First-principles data

When HfSSe (space group P3m1) is calculated with HSE06, the calculated VBM–CBM gap is 1.2 eV. When Hf4CN2 (space group I4/mmm) is calculated with LDA, the lowest zone-center optical phonon frequency (negative if imaginary) is 130.3 1/cm. We ran PBE on As on the O site (As_O) (next to 2 Ti) in Sr2TiNbO6 (space group P4/mmm) (with 8.33% arsenic) and found that its DOS within ~0.4 eV of EF is 0.173 states/eV per atom. When a CaPbS2(11-20) slab (space group R-3m) (8.1 Å thick layer) is calculated with rSCAN, the IP is 4.6 eV. We ran r²SCAN0+D4 on Hg3ZnSe2Te2 (space group P1) and found that its calculated widest gap in the density of states around EF is 1.017 eV and its calculated energy gap between occupied and unoccupied states is 1.017 eV. When neutral antisite Te on the Se sublattice (Te_Se) (site 2 of 6) in TeSe5 (space group P1) (Te-rich environment, 36 atoms per supercell) is calculated with PBE+D3(BJ), the defect formation enthalpy ΔHf is 0.1 eV. When Sn on the Sb site (Sn_Sb) in a sheet of MnSb2F12 (with 25% tin) is calculated with PBEsol+U (remark: doubtful), the CBM depth below vacuum is 9.0 eV. When NbTi3Si4 (space group Pmmm) is calculated with PBE, the unit cell dimension a is 3.587 Å, the lattice parameter b is 4.410 Å and the lattice parameter c is 7.580 Å. When a D022 titanium trialuminide(100) slab (5.7 Å thick layer) is calculated with PBEsol, the mean nearest-neighbour distance is 2.703 Å, the slab thickness between the outermost nuclei is 3.884 Å and the minimum nearest-neighbour distance is 2.662 Å. When a neutral Ru vacancy (V_Ru) in CoRuAl2 (space group Fm-3m) (32-atom simulation cell) is calculated with MS2 (remark: doubtful), the DOS within ~0.4 eV of EF is 0.390 states/eV per atom. We ran MACE-MPA-0+D3(BJ) (machine-learned potential) on Se substituting for Sb in Ga4P2AsSb (space group P3m1) (1 in 4) and found that its substitution energy E_sub is -0.9 eV. When As on the S site (As_S) in antimony sulfobromide (space group Pnma) (1 out of 8) is calculated with PBE+D3 (remark: doubtful: it includes the strain energy of another functional's geometry), the substitution energy E_sub is 1.7 eV.